DFT results

We ran TM on a neutral Ta-on-Al antisite in AlTiTaO6 (P42nm) (36-atom cell, from the pure elements) (remark: doubtful: it includes the strain energy of another functional's geometry) and found that its formation energy is 2.46 eV. When the Br<sub>N</sub> defect in Al1 N1 (1 in 36) is calculated with DFT (PBEsol), the substitution energy is 8.56 eV. We ran r²SCAN+D3(BJ) on the Ga<sub>V</sub> defect in Mo1 Se2 Te2 V1 (#187) (1 in 4) (remark: doubtful) and found that its net spin moment of the cell is 3.369 μB. When the Fe<sub>Pt</sub> defect in Ba1 In1 Pt1 Zn1 (#160) (1 in 8) is calculated with DFT (PBEsol), the density of states within about 0.4 eV of the Fermi level is 0.617 states/eV per atom, the spin polarisation near the Fermi level is -11.99 %, the net spin moment of the cell is 2.281 μB and the largest spin moment on one atom is 2.399 μB. We ran DFT (PBEsol) on C3 Ga1 Ge1 N1 Si2 (#6) and found that its hole mass (harmonic mean over directions) is 0.573 m_e, its shear modulus (Hill average) is 154.6 GPa, its Young's modulus (Hill average) is 370.7 GPa, its highest zone-centre vibration of the computed cell is 829.5 cm⁻¹, its energy of mixing from GaSi3C3N and GaGe3C3N in the Pm structure is -12.77 meV/atom and its Poisson's ratio (Hill average) is 0.199. We ran HSE06 hybrid DFT on Cd12 Gd1 La3 (#187) and found that its net magnetic moment is 0.46 μB/atom. We ran DFT-LDA on a (10-10)-oriented surface of Cu4 Pd7 Ti1 (#164) (11.1 Å film) (remark: doubtful: the cell's symmetry or starting geometry may have kept it from a lower structure) and found that its work function is 5.05 eV. We ran HSE06 hybrid DFT on a (110) film of Fe2 Rh1 Zr3 (about 9 Å thick ({110} on the underlying cubic axes), with Ru for the outermost Fe) (remark: doubtful) and found that its work function is 4.32 eV.